According to rVV10, TaSn2S6 (C2/m) (remark: without LO-TO splitting) has a highest Γ-point phonon frequency of 327 1/cm.

According to MEAM (force field), MnFe5Ni4 (P4mm) (remark: without LO-TO splitting) has a highest Γ-point phonon frequency of 266 1/cm.

According to PBEsol, ordered Sr0.5Ca2.5Mg2 (P4/mmm) (remark: without LO-TO splitting) has a highest Γ-point phonon frequency of 202 1/cm.

At the MACE-MPA-0 (machine-learned potential) level, La3Cu2Zn7 (C2/m) (remark: without LO-TO splitting) shows a highest Γ-point phonon frequency of 170 1/cm.

According to PET-OMat-S (machine-learned potential), Hf5Bi4 (I4/m) (remark: without LO-TO splitting) has a highest Γ-point phonon frequency of 146 1/cm.

At the PET-OMAD-S (machine-learned potential) level, CuGaSn (R-3m) (remark: without LO-TO splitting) shows a highest Γ-point phonon frequency of 183 1/cm.

According to PET-MAD-S 1.6+D3(BJ) (machine-learned potential), ordered Sn0.5Ge0.5S0.5Se1.5 (Cm) (remark: without LO-TO splitting) has a highest Γ-point phonon frequency of 334 1/cm.

According to PBEsol, Pt3Ni7 (C2/m) (remark: without LO-TO splitting) has a highest Γ-point phonon frequency of 264 1/cm.

At the PET-OMat-S (machine-learned potential) level, Mn2Pt6Ni (Fmmm) (remark: not the ground state; without LO-TO splitting) shows a highest Γ-point phonon frequency of 245 1/cm.

According to PET-OMAD-S (machine-learned potential), Sc6As2S (C2/m) (remark: without LO-TO splitting) has a highest Γ-point phonon frequency of 388 1/cm.

According to PBEsol, ScAuZnAl (F-43m) (remark: without LO-TO splitting) has a highest Γ-point phonon frequency of 240 1/cm.

According to SevenNet-0 (machine-learned potential), Ta3WMo2 (P4/mmm) (remark: without LO-TO splitting) has a highest Γ-point phonon frequency of 157 1/cm.

At the SevenNet-0+D3(BJ) (machine-learned potential) level, Sn3S2Se4 (C2/m) (remark: without LO-TO splitting) shows a highest Γ-point phonon frequency of 259 1/cm.

According to SevenNet-0 (machine-learned potential), Cs2CuMnCl6 (I4/mmm) (remark: without LO-TO splitting) has a highest Γ-point phonon frequency of 323 1/cm.

According to PET-OMat-S (machine-learned potential), MgFeRhPt (F-43m) (remark: without LO-TO splitting) has a highest Γ-point phonon frequency of 315 1/cm.

According to PBEsol, YRh4Ga2Al (R-3m) (remark: without LO-TO splitting) has a highest Γ-point phonon frequency of 362 1/cm.